First-principles data

Ac2Zr2TaNbO12 [P2] | PBE0 | V/N 15.0 Å³/atom
ZnSi2Te [R3m], (01-12) facet | r2SCAN+rVV10 (remark: may be polar) | E_surf 0.88 J m-2
LiY6Al3Se14 [P3] | r2SCAN+rVV10 | theoretical density 5.14 g/cm3 | energy relative to the most stable decomposition products 10 meV/atom | cohesive energy 4.97 eV atom⁻¹
Ba8O7 [R-3m] | r2SCAN, for the best-conducting or the mean polarisation | lowest plasmon energy ħω_p (highest-conductivity or averaged polarization) 1.41 eV
CsI2Cl5 [P-1], (1-12) surface | r2SCAN+rVV10 | E_surf 0.19 J m-2
wurtzite-derived Mg2SbN3 | r2SCAN | theoretical density 4.36 g/cm3 | energy relative to the most stable decomposition products -8 meV/atom | cohesive energy 3.91 eV atom⁻¹
KTlIn2TeSe3 [C2] | r2SCAN+rVV10 | bulk modulus B 27 GPa
AgScSe2 [R3m], carriers: holes, per-atom: 0.05 | r2SCAN | r2SCAN superconducting transition temperature at a doping of 0.05 holes per atom 0.0 K | anisotropic T_c at a doping of 0.05 holes per atom (r2SCAN) 0.0 K | EPC constant λ at a p-type doping level of 0.05 holes/atom (r2SCAN) 0.27 | Allen–Dynes log-average phonon frequency (0.05 holes/atom, r2SCAN) 7.9 meV
InSbSe [P2/m], wavelength: 980, thickness: 1000, diameter: 20, bias: 1, gap: HSE06, bands: hse06 | AMSET (on HSE06's bands) | photodiode electron mobility μ_n 380.0 cm²/(V s) | photodiode hole mobility μ_h 27.1 cm²/(V s)
LiGaAs4 [P21/c], gap: G0W0, wavelength: 589, thickness: 30 | r2SCAN+rVV10 with independent particles and G0W0's gap | polarization-dependent absorption edge shift 0.08 eV | linear absorption coefficient at a wavelength of 589 nm 1.77 per μm | photovoltaic efficiency limit for an absorber thickness of 30 nm 7.3 % | ion-clamped dielectric constant within the independent-particle approximation (IPA) 9.05
ZnPt2O5 [Cc] | HSE06 | ΔE_f -0.70 eV atom⁻¹
BaCaMgWN4 [I-4] | r2SCAN | ΔE_f -1.12 eV atom⁻¹
AlSeBr [R3m] | r2SCAN+rVV10 | magnetic moment 0.00 μB/atom
LuPtN [F-43m] | r2SCAN+rVV10 | magnetic moment 0.00 μB/atom
Hf2ZrO6 [C2/m] | r2SCAN0 | theoretical minimum direct band gap 7.53 eV | theoretical density 6.95 g/cm3 | energy relative to the most stable decomposition products 93 meV/atom
Ga2SiTe [I-42d], carriers: holes | full matrix elements in PBEsol, on HSE06's bands | hole mobility calculated with full matrix elements 610 cm²/(V s)